Computed values

Formula  Symmetry  Method  Bulk modulus [GPa]
CdIn₂SiAs₂P₂  Fmm2, #42  PBEsol  67
Fe₂Zn₂OS₃  C222, #21  PET-OMat-S (machine-learned potential)  83
N2IBrCl2  P-1  HSE06+D3(BJ)  6
Si5C3SnGe  Cm  SevenNet-l3i5 (machine-learned potential)  96
Y₃In₂Ag  P3̄m1, #164  PET-OMAD-S (machine-learned potential)  61
RbNaZn2P2  P-3m1  GAM  36
Mg2Rh  C2/c  PET-OMAD-S (machine-learned potential)  86
YNiZnSi2  I-4m2  MACE-MPA-0 (machine-learned potential)  116
WTlOI₂Br₂  C2/m, #12  LDA  45
La₃YIn₂Se₃S₃  Cm, #8  PBEsol  54
AuAl6Si2  P-62m  PBEsol  95
ScZrTi₂P₂  I4mm, #107  MACE-MPA-0 (machine-learned potential)  142
PbFe₂S₄  I4/m, #87  PBEsol  33
BaTa₂F₆  P3̄1m, #162  SevenNet-l3i5 (machine-learned potential)  93
LiSrAs  P6₃/mmc, #194  SevenNet-l3i5+D3(BJ) (machine-learned potential)  45
Sr2BN2I  R-3m  PBEsol  46